Q: What does r²SCAN+D3(BJ) give for rhombohedral Ga$_{2}$InSc$_{3}$N$_{6}$ in R3?
A: The formation energy per atom is -1.2 eV/atom.

Q: What does r²SCAN+D3(BJ) give for a neutral antimony vacancy in rhombohedral antimony selenide (35-atom cell, Se-rich) (remark: doubtful: it includes the strain energy of another functional's geometry)?
A: The ΔE$_{f}$ is 0.8 eV.

Q: What does HSE06@PBE give for rhombohedral AlInO$_{3}$ in R3c?
A: The computed largest E$_{g}$ near the Fermi energy is 4.230 eV and the computed HOMO-LUMO gap is 4.230 eV.

Q: What does revTPSS give for tetragonal Al$_{2}$AsSb in P$\bar{4}$m2?
A: The computed lowest direct bandgap is 1.183 eV.

Task: estimate the DFT (PBEsol) result for the (11-20) surface of InGaAsSb in P3m1 (4.3 Å film).
Answer: ionization energy 5.2 eV

Q: What does SevenNet-l3i5 (machine-learned potential) give for a neutral interstitial hydrogen atom in matlockite (PbFCl) (24-atom cell, from the pure elements)?
A: The ΔE$_{f}$ is 1.3 eV.

Task: estimate the r²SCANh result for rhombohedral NbTaNa$_{2}$O$_{6}$ in R3 (remark: doubtful: it includes the strain energy of another functional's geometry).
Answer: mixing energy relative to NaNbO$_{3}$ and NaTaO$_{3}$ in the R$\bar{3}$ structure 1.045 meV/atom

Q: What does EAM (force field) give for the (11-20) surface of CuAl7 in R-3m (4.3 Å film)?
A: The E$_{surf}$ is 1.2 J m⁻².